{"compound": "molybdenite (MoS₂)", "space_group": "#194", "system": "O_{S}–F_{S} center, 2H polytype, at the measured lattice, charge -1, atom: F with 2 Mo at 2.14 Å and 1 O at 2.55 Å, part of the defect", "method": "r2SCAN", "ground-state Bader charge of F [e]": -0.72}
{"compound": "gas-phase dissociative electron attachment e⁻ + AlCl2(iPr-amd) → AlCl(iPr-amd)⁻ + Cl", "system": "iPr-amd: N,N'-diisopropylacetamidinato", "method": "ωB97M-V//ωB97X-D3(BJ)", "remark": "not checked against measurements", "thermodynamic threshold energy at 0 K [eV]": 4.45}
{"compound": "hydroxylated α-cristobalite SiO₂(101) (single silanols, 4.9 OH/nm²)", "system": "reaction O-Al(NMe2)2* + H2O → O-Al(NMe2)(OH)* + HNMe2 (co-reactant's ligand exchange; following O-H* + Al(NMe2)3 → O-Al(NMe2)2* + HNMe2; the grafted Al is bonded to one O and one OH of the surface), 1.63 nm² supercell", "method": "rev-vdW-DF2//r²SCAN+rVV10", "remark": "r2SCAN+rVV10 missed its lab check on barriers; a barrierless path may exist", "Ea (from the adsorbed state) [eV]": 0.01, "relative energy of the TS (separated reactants = 0) [eV]": -0.75, "back-reaction barrier from the surface-bound products [eV]": 0.92}
{"compound": "reaction Hf(CH3O)(MeCp)2(NH)* → Hf(CH3OH)(MeCp)2N* on Hf/N-terminated HfN(100)", "method": "harmonic transition-state theory on optB88-vdW//rev-vdW-DF2", "remark": "the same calculation in rev-vdW-DF2 missed its lab check on barriers", "log10 k_fwd (s⁻¹) at 200 °C": -14.2, "log10 k_fwd (s⁻¹) at 300 °C": -9.4, "log10 k_fwd (s⁻¹) at 400 °C": -6.1, "log10(k_−1/s⁻¹), reverse step, T = 300 °C": 6.8}
{"compound": "fluorinated anatase TiO₂(101) carrying 5.2 on-top (terminal) and 5.2 bridging F per square nanometre", "system": "etch step *TiF + *O + HF(g) + H2O(g) → *TiF-F + *O-H + H2O(g), where F is shared with Ti (HF splitting its H-F bond over TiF and O, with H2O as the proton's relay), at a site with one Ti that starts bonded to O at 1.86, O at 1.93, O at 1.93, O at 1.96, O at 2.00 and F at 1.98 Å, 1.16 nm² cell", "method": "HSE06-D3(BJ)//r²SCAN+rVV10", "remark": "not checked against measurements", "simultaneous adsorption energy of both reactant molecules (below zero when bound) [eV]": -0.68, "ΔE_rxn with reactants and products at infinite separation [eV]": 0.69}
{"compound": "reaction Rh(acac)(cod)* → Rh(CH3C(O)CHC(CH2)O)(cod)* + H* on Rh(211) precovered with 11.2 H per nm²", "system": "1.78 nm² cell, acac: acetylacetonate, cod: 1,5-cyclooctadiene", "method": "harmonic transition-state theory on RPBE//rev-vdW-DF2", "remark": "may be too fast, as any rise to the separated fragments isn't counted; the reactant is unbound in this method, so this means little", "log10 k_fwd (s⁻¹) at 200 °C": 10.6, "log10 k_fwd (s⁻¹) at 300 °C": 11.0, "log10 k_fwd (s⁻¹) at 400 °C": 11.2}
{"compound": "amorphous multicomponent oxide with In, Ga and Zn cations in a mole ratio of 1:2:1", "system": "Zn atom (bonded to 4 O; 2.25 Å from the defect) at an O vacancy with one H 3.9 Å away (charge -1; as H on metal; the missing O was bonded to 1 In and 2 Ga; the metals nearest to the vacant site are In at 1.4 Å, Ga at 1.7 Å, Zn at 2.2 Å, Ga at 2.8 Å and Zn at 3.6 Å)", "method": "LAK on r²SCAN geometries", "remark": "such values missed their lab check; a learned potential made the glass; metals trap two of the electrons, and in HSE06 such forms are almost never as stable as charge +1", "C_Q(⁶⁷Zn) [MHz]": -22.8}
{"compound": "Re on Ta's site in amorphous Cu50Ta50", "system": "mean over sites", "method": "PBEsol on r²SCAN geometries", "remark": "not checked against measurements; a learned potential made the glass; only 1 site gave a value; sites were chosen for an easy hop of the host's atom", "solute–vacancy binding energy for an adjacent Ta vacancy (positive = attraction) [eV]": -0.57, "ΔE‡ for the hop into a neighboring Ta vacancy [eV]": 1.50}
{"compound": "MgAl₂O₄", "space_group": "#227", "system": "spinel-type structure, shear on the (111) plane in the [112̄] direction, remaining stresses relaxed to zero", "method": "r2SCAN", "interatomic distance of the most elongated Mg-O neighbor pair at 17.5% applied shear strain [Å]": 1.973, "interatomic distance of the most elongated Mg-O neighbor pair at 21% applied shear strain [Å]": 1.983, "interatomic distance of the most elongated Mg-O neighbor pair at 24.5% applied shear strain [Å]": 1.997, "interatomic distance of the most elongated Mg-O neighbor pair at 28% applied shear strain [Å]": 2.015, "interatomic distance of the most elongated Mg-O neighbor pair at 31.5% applied shear strain [Å]": 2.041}
{"compound": "Ta_Al in NiAl(100) (Al termination, depth 2.9 Å)", "method": "RPBE on rescaled rev-vdW-DF2 geometries", "remark": "the same calculation in rev-vdW-DF2 missed its lab check on pure metals", "segregation energy relative to the equivalent site 5.7 Å below the surface (negative if this site is favored) [eV]": -0.18}
{"compound": "HfZrO₄", "space_group": "#7", "system": "v_{O}–La_{Hf} center, polar orthorhombic phase, Hf and Zr in alternate (001) planes, charge 0, spin 1/2, on the O site with 2 Hf and 1 Zr at a mean 2.11 Å, about C1 symmetry, nucleus: O with 2 Hf at 2.12 to 2.24 Å and 2 Zr at 2.15 to 2.20 Å, 2.2 Å from the atom with the most spin", "method": "DD-PBE0 on HSE06 geometries", "isotropic hyperfine parameter a for ¹⁷O [MHz]": -10.4, "A_dip(¹⁷O) (A∥ = A_iso + 2A_dip) [MHz]": -1.44, "eQV_zz/h at the ¹⁷O nucleus [MHz]": -1.24, "spin density integrated over the atom's Voronoi cell [electrons]": 0.011}
{"compound": "the reaction Si3H8* → SiH3SiH2* + SiH3* on Ni/Si-terminated NiSi(111) precovered with 1.9 Me-amd per nm²", "system": "1.54 nm² cell, Me-amd: N,N'-dimethylacetamidinate", "method": "r²SCAN+rVV10//rev-vdW-DF2", "remark": "the same calculation in rev-vdW-DF2 missed its lab check on clean surfaces' barriers; the layer rearranges into a higher form than its reference, and a lower one may exist; the search may have missed a lower arrangement of the layer; the barrier may be far too high, as the top wasn't joined to the reactant; no saddle, as the path falls straight to the products", "highest energy on the proposed pathway, referenced to products adsorbed on separate slabs [eV]": 1.84, "energy of the highest point on the proposed path relative to the gas-phase reactant [eV]": 0.17}
{"compound": "HfN(110)/FE-Hf₀.₅Zr₀.₅O₂(001) (Pca2_1)/HfN(110) junction at zero bias (short circuit)", "system": "8 cation planes thick, ordered alloy, rock-salt HfN strained to fit the film, abrupt single-domain model, polarization counted from cubic fluorite, at the interface that the polarization points away from", "method": "r²SCAN+rVV10", "remark": "not checked against measurements; the electrode is strained by up to 5.1%; the film reconstructed here", "areal density of Zr(film)–Hf(electrode) contacts [per nm²]": 11.4, "length of the shortest contact between zirconium in the film and hafnium in the electrode [Å]": 3.08, "mean contact distance between the film's zirconium and the electrode's hafnium atoms [Å]": 3.38, "number of film–electrode Hf–Hf contacts per unit area [per nm²]": 7.6, "d_min(film Hf–electrode Hf) [Å]": 3.10, "mean Hf–Hf contact length across the film/electrode interface [Å]": 3.70}
{"compound": "monoclinic Ga₂O₃", "system": "Li_{Ga}–Be_{Ga} center, charge -2, spin 1/2, on the Ga site with 4 O at a mean 1.84 Å and the Ga site with 6 O at a mean 2.00 Å, about C1 symmetry, nucleus: O with 1 Be at 1.66 Å and 2 Ga at 1.93 Å, 2.6 Å from the atom with the most spin", "method": "HSE06", "oxygen-17 hyperfine interaction tensor eigenvalue closest to zero [MHz]": 1.26, "¹⁷O A-tensor eigenvalue of intermediate magnitude [MHz]": 1.42, "¹⁷O principal hyperfine coupling constant (largest in magnitude) [MHz]": -21.4, "core spin-polarisation contribution to A_iso(¹⁷O) [MHz]": 6.17}
{"compound": "amorphous InGaZnO4 with 6.9 OH per nm²", "system": "band of the O-H stretch of weakly hydrogen-bonded OH bonded to Ga and In (one mode per cell) at the reacting site after the step O-H* + O-SiMe2(NMe2)* → (O)2SiMe2* + HNMe2 (earlier: SiMe2(NMe2)2 binds at O-H and loses NMe2 as HNMe2), 1.2 nm² cell", "method": "PBEsol", "remark": "one small patch, and a learned potential made the glass; the product may have lower forms", "mean bond distance of the stretching bonds [Å]": 0.981}
{"compound": "OH coadsorbed with acac on Mo(110) (acac preadsorbed at 2.3 nm⁻²)", "system": "1.75 nm² cell, acac: acetylacetonate", "method": "rev-vdW-DF2", "remark": "the layer rearranges into a lower form than its reference", "nearest surface Mo distance from adsorbate O [Å]": 2.13, "d(O–H) in the adsorbate [Å]": 0.97}